monoclinic Cs<sub>2</sub>NiFeO<sub>4</sub> in #8
functional: r²SCAN+rVV10
magnetic moment: 0.25 μB/atom

monoclinic LiSr<sub>2</sub>AlS<sub>4</sub> in #4
functional: DFT-PBE
magnetic moment: 0.00 μB/atom

rhombohedral KMgP<sub>3</sub>O<sub>9</sub> in #146
functional: DFT (r2SCAN)
magnetic moment: 0.00 μB/atom

orthorhombic RhPS in #31
functional: DFT (r2SCAN)
magnetic moment: 0.00 μB/atom

tetragonal KInS<sub>2</sub> in #122
functional: r²SCAN+rVV10
magnetic moment: 0.00 μB/atom

tetragonal NaSn<sub>3</sub>Ge<sub>2</sub> in #113
functional: DFT (r2SCAN)
magnetic moment: 0.00 μB/atom

triclinic K<sub>2</sub>Mn(SO<sub>4</sub>)<sub>2</sub>·2H<sub>2</sub>O in #2
functional: r²SCAN+U
magnetic moment: 0.00 μB/atom

orthorhombic Lu<sub>2</sub>WO<sub>6</sub> in #70
functional: DFT (r2SCAN)
magnetic moment: 0.00 μB/atom

tetragonal TiCo<sub>5</sub>Si<sub>2</sub> in #123
functional: DFT (r2SCAN)
magnetic moment: 0.79 μB/atom

orthorhombic Tm<sub>5</sub>Al<sub>2</sub>Sb in #69
functional: DFT (r2SCAN)
remark: 4f moments left out
magnetic moment: 0.11 μB/atom

BaCaHg2O4 in R-3m
functional: HSEsol
magnetic moment: 0.00 μB/atom

tetragonal FeRhPdSn in #119
functional: DFT (r2SCAN)
magnetic moment: 0.87 μB/atom

Mn4FeIr in P4/mmm
functional: DFT (r2SCAN)
magnetic moment: 0.22 μB/atom

tetragonal YSc<sub>2</sub>TiN<sub>4</sub> in #139
functional: DFT (r2SCAN)
magnetic moment: 0.00 μB/atom

LaNiGa3 in I4mm
functional: DFT (r2SCAN)
magnetic moment: 0.00 μB/atom

tetragonal BaMnCuAs<sub>2</sub> in #131
functional: DFT (r2SCAN)
magnetic moment: 0.80 μB/atom

orthorhombic MnIrSi in #62
functional: DFT-PBE
magnetic moment: 0.00 μB/atom

Ca2VReO6 in P21/c
functional: DFT (r2SCAN)
remark: the magnetic order is undecided
magnetic moment: 0.00 μB/atom

cubic K<sub>2</sub>PtH<sub>6</sub> in #225
functional: DFT (r2SCAN)
magnetic moment: 0.00 μB/atom

rhombohedral LaBiNi<sub>2</sub>O<sub>6</sub> in #146
functional: DFT (r2SCAN)
magnetic moment: 0.00 μB/atom

tetragonal BiOBr in P4/nmm
functional: HSEsol
magnetic moment: 0.00 μB/atom

orthorhombic CrSeI in #59
functional: DFT (r2SCAN)
remark: the magnetic order is undecided
magnetic moment: 1.00 μB/atom

tetragonal MnFe<sub>2</sub>Ir<sub>4</sub> in #139
functional: DFT (r2SCAN)
magnetic moment: 0.00 μB/atom

trigonal Rb<sub>2</sub>Sr<sub>2</sub>Ir<sub>2</sub>O<sub>9</sub> in #143
functional: DFT (r2SCAN)
magnetic moment: 0.00 μB/atom